DFT results

Crystal	Symmetry	Method	Result
Cu3HfSi2	C2/m, #12	DFT-r2SCAN	mean Bader basin volume V_Bader of Hf 14.2 Å³; mean Bader basin volume V_Bader of Cu 12.4 Å³; mean Bader basin volume V_Bader of Si 15.7 Å³
C13H10BrNO2	P-1	r2SCAN+rVV10	mean Bader basin volume V_Bader of C 10.0 Å³; mean Bader basin volume V_Bader of H 5.6 Å³; mean Bader basin volume V_Bader of O 15.7 Å³; mean Bader basin volume V_Bader of N 15.0 Å³; mean Bader basin volume V_Bader of Br 38.1 Å³
SnInAgBr6	P4_2nm, #102	r2SCAN+rVV10	mean Bader basin volume V_Bader of Ag 19.9 Å³; mean Bader basin volume V_Bader of In 15.6 Å³; mean Bader basin volume V_Bader of Sn 23.1 Å³; mean Bader basin volume V_Bader of Br 36.9 Å³
Ni3Sr2Ge5	Ibam, #72	DFT-r2SCAN	mean Bader basin volume V_Bader of Sr 17.1 Å³; mean Bader basin volume V_Bader of Ni 15.4 Å³; mean Bader basin volume V_Bader of Ge 19.6 Å³
BiIn12Mg3	P4/mmm, #123	DFT-r2SCAN	mean Bader basin volume V_Bader of Mg 8.6 Å³; mean Bader basin volume V_Bader of In 28.9 Å³; mean Bader basin volume V_Bader of Bi 32.0 Å³
Bi2Sr4Sb	I-42d, #122	r2SCAN+rVV10	mean Bader basin volume V_Bader of Sr 21.9 Å³; mean Bader basin volume V_Bader of Bi 55.8 Å³; mean Bader basin volume V_Bader of Sb 54.7 Å³
K2Ti(IO3)6	R-3	DFT-r2SCAN	mean Bader basin volume V_Bader of K 19.8 Å³; mean Bader basin volume V_Bader of Ti 6.9 Å³; mean Bader basin volume V_Bader of I 16.3 Å³; mean Bader basin volume V_Bader of O 15.3 Å³
AsP2BrO8	C2/m, #12	DFT-r2SCAN	mean Bader basin volume V_Bader of As 5.4 Å³; mean Bader basin volume V_Bader of P 2.9 Å³; mean Bader basin volume V_Bader of Br 31.0 Å³; mean Bader basin volume V_Bader of O 14.5 Å³
SnSr2TeSe5	Cmc2_1, #36	r2SCAN+rVV10	mean Bader basin volume V_Bader of Sr 20.4 Å³; mean Bader basin volume V_Bader of Sn 21.4 Å³; mean Bader basin volume V_Bader of Te 28.2 Å³; mean Bader basin volume V_Bader of Se 34.2 Å³
C11H13CuNO6	P2_1, #4	r2SCAN+rVV10	mean Bader basin volume V_Bader of N 9.5 Å³; mean Bader basin volume V_Bader of H 5.3 Å³; mean Bader basin volume V_Bader of Cu 9.7 Å³; mean Bader basin volume V_Bader of C 8.9 Å³; mean Bader basin volume V_Bader of O 16.4 Å³
In3Pt2	P-3m1, #164	DFT-r2SCAN	mean Bader basin volume V_Bader of Pt 23.2 Å³; mean Bader basin volume V_Bader of In 18.0 Å³
Ca2P2O7	P2_1/c, #14	DFT-r2SCAN	mean Bader basin volume V_Bader of Ca 12.1 Å³; mean Bader basin volume V_Bader of P 2.8 Å³; mean Bader basin volume V_Bader of O 16.0 Å³
PtRh	R-3m, #166	DFT-r2SCAN	mean Bader basin volume V_Bader of Rh 13.7 Å³; mean Bader basin volume V_Bader of Pt 15.3 Å³
CeKGeS4	P2_1, #4	r2SCAN+rVV10	mean Bader basin volume V_Bader of K 21.6 Å³; mean Bader basin volume V_Bader of Ce 20.3 Å³; mean Bader basin volume V_Bader of Ge 12.2 Å³; mean Bader basin volume V_Bader of S 31.8 Å³
NbTa6Ti	Amm2, #38	DFT-r2SCAN	mean Bader basin volume V_Bader of Ti 11.8 Å³; mean Bader basin volume V_Bader of Ta 19.0 Å³; mean Bader basin volume V_Bader of Nb 18.0 Å³
ScNiAs2	P4/nmm	DFT-r2SCAN	mean Bader basin volume V_Bader of Sc 11.0 Å³; mean Bader basin volume V_Bader of Ni 12.1 Å³; mean Bader basin volume V_Bader of As 21.2 Å³
Ca2ScRh4As3	P-4m2	DFT-r2SCAN	mean Bader basin volume V_Bader of Ca 13.2 Å³; mean Bader basin volume V_Bader of Sc 11.0 Å³; mean Bader basin volume V_Bader of Rh 20.9 Å³; mean Bader basin volume V_Bader of As 20.0 Å³
Y3Pd3Ga8	Immm	DFT-r2SCAN	mean Bader basin volume V_Bader of Y 15.7 Å³; mean Bader basin volume V_Bader of Pd 19.7 Å³; mean Bader basin volume V_Bader of Ga 18.3 Å³
TlMgPS4	P21/m	DFT-r2SCAN	mean Bader basin volume V_Bader of Tl 30.9 Å³; mean Bader basin volume V_Bader of Mg 6.3 Å³; mean Bader basin volume V_Bader of P 9.6 Å³; mean Bader basin volume V_Bader of S 29.2 Å³
orthorhombic WO2	-	r2SCAN+U	mean Bader basin volume V_Bader of W 10.2 Å³; mean Bader basin volume V_Bader of O 11.3 Å³
ordered GeI1.5Br0.5	C2/m, #12	r2SCAN+rVV10	mean Bader basin volume V_Bader of Ge 18.9 Å³; mean Bader basin volume V_Bader of I 43.5 Å³; mean Bader basin volume V_Bader of Br 37.4 Å³
PuNi3-type Ni3Y	-	DFT-r2SCAN	mean Bader basin volume V_Bader of Y 14.3 Å³; mean Bader basin volume V_Bader of Ni 14.1 Å³
CuAl	Pmmn	DFT-r2SCAN	mean Bader basin volume V_Bader of Cu 17.0 Å³; mean Bader basin volume V_Bader of Al 9.4 Å³
V3Zr2Si4	P2_1/c, #14	DFT-r2SCAN	mean Bader basin volume V_Bader of Zr 13.8 Å³; mean Bader basin volume V_Bader of V 10.9 Å³; mean Bader basin volume V_Bader of Si 18.4 Å³